According to GGA-PBEsol, Ca4OF6 [P42/nmc] has a formation enthalpy of -3.8 eV/atom.

According to EAM (force field), AgAl5 [C2/m] has a cell volume per atom of 17 Å³/atom.

At the PET-OMAD-S (machine-learned potential) level, the (010) facet of Bi2Sb2SeTe5 [Cm] (8.6 Å film) shows a γ_surf of 0.4 J m-2.

At the GGA-PBEsol level, the (001) facet of tetragonal rutile vanadium dioxide (7.0 Å film) shows an E_vac − EF of 4.7 eV. In experiments on VO2 (P21/c), the work function is 4.81 eV.

According to PET-OMat-S (machine-learned potential), the (11-20) facet of gallium arsenide [P6_3/mmc] (3.8 Å film) has a γ_surf of 0.1 J m-2. When GaAs (F-43m) is measured, the surface energy is 0.87 J/m² ((110) face, fracture energy, fracture experiments).

According to MACE-MPA-0 (machine-learned potential), the (001) facet of NiPt2Te3 [C2/m] (7.6 Å film) has a γ_surf of 0.5 J m-2.

At the PW91 level, the (100) facet of ordered Si0.5Ge0.5 [I-4m2] (7.8 Å film, hydrogen-capped) shows an ionization energy of 4.6 eV.

At the PBE+D3(BJ) level, a sheet of rhombohedral Sb2Te3 [R-3m] (2 layers) shows a reciprocal of the direction-averaged inverse hole effective mass of 0.179 m₀.

According to WC, the (111) facet of fcc cobalt (14.0 Å film) has a density of states N(E) averaged over approximately EF ± 0.2 eV of 1.084 states/eV per atom, a near-EF spin polarization of -70.93 % and a maximum site-projected spin moment of 1.762 μ_B.

According to SCAN, Al2B2PN3 [Pm] (remark: doubtful: it includes the strain energy of another functional's geometry) has a formation energy referenced to the Pmc21 phases of AlBN2 and AlBP2 of 425.2 meV atom⁻¹.

At the GGA-PBEsol level, the (010) facet of AgHfRbTe3 [P2_1/m] (8.3 Å film) shows a mean nearest-neighbour distance of 2.856 Å, an extent of the slab's atomic coordinates along the surface normal of 7.539 Å and a shortest interatomic distance of 2.676 Å.

At the r²SCAN level, a neutral vacant C site (next to 1 Nb, 1 Ta and 4 Ti) in C3NbTaTi [I4mm] (30-atom cell) shows an avg. 1NN radial relaxation around the defect (+ outward, − inward) of 0.127 Å and a max. displacement of host atoms of 0.162 Å.